First-principles data

crystal  space group  theory  minimum distance from Ta to any other atom [Å]
yttrium tantalate  P21  PBEsol  1.969